First-principles data

We ran TPSS on In5GaSb3As3 (Cm) and found that its volume is 31 Å³/atom.